Computed values

palmierite-type Ba3(PO4)2, Li interstitial (Li_i), in the growth limit that most favours this defect
functional: r2SCAN with HSE06 band edges
remark: further charges may be stable
formation energy with Fermi level in mid gap: 0.43 eV

Mg5Te4Se (space group #156), p-type carriers
functional: r2SCAN+SOC
Seebeck coefficient at 600 K (doping 1e+18 per cm³): 504 μV/K
Seebeck coefficient at 600 K (doping 1e+19 per cm³): 311 μV/K
Seebeck coefficient at 600 K (doping 1e+20 per cm³): 169 μV/K
Seebeck coefficient at 600 K (doping 1e+21 per cm³): 87 μV/K

SrGaIrO5 (space group C2/c)
functional: r²SCAN
field gradient Vzz (Ir): 35.4 ×10²¹ V/m²
field gradient's asymmetry (Ir): 0.68
quadrupole coupling size (Ir): 698 MHz
highest NQR line (Ir): 375 MHz

CaVSb2O8 (space group #65)
functional: r2SCAN+U shifted to the HSE06 gap
refractive index at 589 nm (along a): 2.21
refractive index at 589 nm (along b): 2.01
refractive index at 589 nm (along c): 2.17

spinel LiTi2O4 (space group #227)
functional: HSE06+D3
spin moment of Ti: 0.58 μB

Ag2HgSiSeS3 (space group #8)
functional: r²SCAN
rms displacement at 298 K (Ag, a): 0.204 Å
rms displacement at 298 K (Ag, b): 0.260 Å
rms displacement at 298 K (Ag, c): 0.189 Å
rms displacement at 298 K (Hg, a): 0.162 Å
rms displacement at 298 K (Hg, b): 0.181 Å
rms displacement at 298 K (Hg, c): 0.179 Å

ZnGaON (space group #29), Al atom occupying a Zn lattice site (Al_Zn), μ_i fixed by the host's decomposition phases
functional: r2SCAN with HSE06 band edges
formation energy with Fermi level in mid gap: 0.03 eV

In2AsP (space group #122), P interstitial (P_i)
functional: HSE06
transition level above valence band (+1/0): 0.79 eV
transition level below conduction band (+1/0): 0.12 eV

La2MnCo2 (space group #71)
functional: r2SCAN+SOC
orbital moments (spins along [0 0.12 1], La): -0.004 μB
orbital moments (spins along [0 0.12 1], Mn): 0.016 μB
orbital moments (spins along [0 0.12 1], Co): 0.053 μB
orbital moments (spins along [0 1 −0.05], La): -0.012 μB
orbital moments (spins along [0 1 −0.05], Mn): 0.004 μB
orbital moments (spins along [0 1 −0.05], Co): 0.059 μB

Ti3Cu4Si4 (space group #71)
functional: r²SCAN
spin wave stiffness: 610 meV Å²
exchange stiffness: 2.2 pJ/m

HfTiO4 (space group #2), Ce atom occupying a Hf lattice site (Ce_Hf), in the growth limit that most favours this defect
functional: r2SCAN with HSE06 band edges
remark: further charges may be stable
formation energy with Fermi level at valence band top (charge +2): -0.62 eV
formation energy with Fermi level at valence band top (charge 0): 0.52 eV
formation energy with Fermi level at valence band top (charge -1): 4.08 eV

ZnInGaO4 (space group #160), Mn atom occupying a Zn lattice site (Mn_Zn), in the growth limit that most favours this defect
functional: r2SCAN with HSE06 band edges
formation energy with Fermi level at valence band top (charge 0): 0.14 eV

β-Lu2Si2O7, As atom occupying a Si lattice site (As_Si), in the growth limit that most favours this defect
functional: r2SCAN with HSE06 band edges
formation energy with Fermi level in mid gap: 0.94 eV

pyrochlore La2Hf2O7, Hf interstitial (Hf_i), in the growth limit that most favours this defect
functional: r2SCAN with HSE06 band edges
remark: further charges may be stable
formation energy with Fermi level in mid gap: -0.31 eV

VFe4Ni3 (space group #71)
functional: r2SCAN+SOC
magnetic anisotropy constant: 0.34 MJ/m³
magnetic anisotropy energy: 0.028 meV per magnetic atom
magnetic anisotropy field: 0.62 T
magnetic hardness parameter: 0.48
bound on the energy product: 374 kJ/m³

Cs2AgAu (space group #38)
functional: r²SCAN
field gradient Vzz (Au): 20.2 ×10²¹ V/m²
field gradient's asymmetry (Au): 0.95
quadrupole coupling size (Au): 268 MHz
highest NQR line (Au): 153 MHz

Bi2In3S7 (space group #36)
functional: r2SCAN+rVV10
rms displacement along one axis at 298 K (Bi): 0.130 Å
rms displacement along one axis at 298 K (In): 0.137 Å
rms displacement along one axis at 298 K (S): 0.134 Å

BiCuOTe (space group #129), p-type carriers
functional: r2SCAN+SOC
remark: The undoped crystal's own electrons and holes change the coefficient by 10 μV/K or more up to 10²⁰ per cm³ at 300 K, up to 10²⁰ at 600 K and up to 10²¹ at 900 K, and the second set's often at heavier doping and lower temperature too. Those values, of which some even have their sign reversed, hang on the overlap, and on giving electrons and holes the same relaxation time. r2SCAN can close a real gap. HSE06 gives these bands a gap of 0.20 eV
Seebeck coefficient at 900 K (doping 1e+20 per cm³): 8 μV/K

ZnSeO3·H2O (space group #14)
functional: r2SCAN+rVV10 and r2SCAN
electron polaron mass: 17 m_e

Bi2GeTe4(0001) (R-3m)/BiCuS2(001) (Pnma) heterostructure
functional: r2SCAN+rVV10 with HSE06 band edges
remark: this method missed its lab check
conduction offset (film less substrate): -0.21 eV

Ti2NbPt (space group #40)
functional: r²SCAN
field gradient Vzz (Pt): -2.91 ×10²¹ V/m²
field gradient's asymmetry (Pt): 0.23

WB(112) (I4_1/amd)/LaAsTe(101) (Pnma) interface
functional: r2SCAN+rVV10 with HSE06 band edges
remark: this method failed a lab check: a barrier's change between two metals on one substrate
hole barrier: 0.32 eV

Cs8Br3Cl4 (space group #12)
functional: r2SCAN+rVV10
net magnetic moment: 0.00 μB per atom

SrAs2O6 (space group #162), Mo atom occupying an As lattice site (Mo_As)
functional: r2SCAN with HSE06 band edges
unpaired electrons (charge -1): 2

CsSbS2 (space group #14)
functional: r2SCAN+rVV10 and r2SCAN
electron polaron mass: 1.7 m_e

interface between Ge2Nb2O9 and monolayer WSe2
functional: r2SCAN with hybrid band edges
remark: a learned potential made the glass; this method failed its lab check
electron barrier: -0.094 eV

Ca3Ni7Pd2 (space group #166)
functional: r2SCAN+SOC
magnetic anisotropy constant: -0.16 MJ/m³
magnetic anisotropy energy: -0.025 meV per magnetic atom

Y2RuPtC (space group P4/mmm)
functional: r²SCAN
field gradient Vzz (Pt): 15.6 ×10²¹ V/m²
field gradient's asymmetry (Pt): 0.00

Zn in contact with InGaP2(001)
functional: r²SCAN
interface energy: 0.31 J/m²

Fe2Ni5Pt2 (space group #12)
functional: r²SCAN
field gradient Vzz (Pt): -9.60 ×10²¹ V/m²
field gradient's asymmetry (Pt): 0.59

AgCd2GaSe4 (space group #121)
functional: r2SCAN+rVV10 and r2SCAN
hole polaron mass: 0.57 m_e

ZnPdPt2O6 (space group Cmmm)
functional: r²SCAN
electron polaron mass: 3.0 m_e